When the (001) surface of Ba5P4 (Cmce) (16.7 Å film) is calculated with mBEEF (remark: doubtful: it includes the strain energy of another functional's geometry), the surface energy is 0.38 J/m².
We ran r2SCAN on Vac_Sr (q = 0) in SrAgAl6 (P4/mmm) (32-atom cell, from the pure elements) and found that its formation energy is 2.97 eV.
When Sn_Si in Ca2Pd6Si (R-3m) (1 in 4) is calculated with PBEsol, the substitution energy is 1.63 eV.
We ran r2SCAN on Vac_Ga (q = 0) (site 1 of 3) in Y2CoNi3Ga4 (P-4m2) (30-atom cell) and found that its mean outward shift of the defect site's first shell of neighbours is -0.779 Å and its largest shift of a host atom is 0.780 Å.
When a (100) slab of LaNi9In2 (P4/mbm) (4.1 Å film) is calculated with AM05, the net magnetic moment is 0.20 μB per atom.
We ran LDA on Vac_Y (q = 0) (next to 3 As, 1 P and 2 Se) in Y8As4PSe3 (R-3m) (32-atom cell) and found that its density of states within about 0.4 eV of the Fermi level is 0.199 states/eV per atom.
When Mg4La2RhAg (Amm2) is calculated with HISS, the density of states within about 0.4 eV of the Fermi level is 0.477 states/eV per atom.
When Vac_As (q = 0) (next to 4 B) in Ga2AlB2As5 (R3m) (30-atom cell) is calculated with r2SCAN, the mean outward shift of the defect site's first shell of neighbours is 0.454 Å and the largest shift of a host atom is 0.558 Å.
We ran PBEsol+DMFT on a (100) slab of ScCoBN (P4/nmm) (4.9 Å film) and found that its largest lasting moment of a d shell in the paramagnet is 0.404 μB, its largest instantaneous moment of a d shell is 1.485 μB and its mass enhancement of the quasiparticles is 1.444.
When La6CSb2 (Fm-3m) is calculated with MACE-MPA-0 (machine-learned potential), the shear modulus (Hill average) is 14.31 GPa, the Young's modulus (Hill average) is 38.53 GPa, the elastic constant C11 is 50.99 GPa, the elastic constant C12 is 37.08 GPa, the elastic constant C44 is 23.11 GPa and the Poisson's ratio (Hill average) is 0.346.
When a (110) slab of Ir2Co3 (I4/mmm) (5.6 Å film) is calculated with PBEsol, the work function is 5.20 eV.
When the (010) surface of SnBiSe3 (P21/m) (8.1 Å film) is calculated with HSE06, the ionization potential is 5.38 eV.
We ran r2SCAN+rVV10 on MnPd10 (C2/m) (remark: doubtful: it includes the strain energy of another functional's geometry) and found that its formation energy is -0.15 eV per atom.
When a (010) slab of BaCu2Si (Pmmn) (13.1 Å film) is calculated with HSE06, the work function is 2.84 eV.
When the (001) surface of MgCuP (P4/nmm) (18.3 Å film) is calculated with HSE06, the calculated smallest direct gap is 0.934 eV.
We ran r2SCAN on the (100) surface of Pb5S3Se2 (C2/m) (12.2 Å film) and found that its calculated smallest direct gap is 1.235 eV.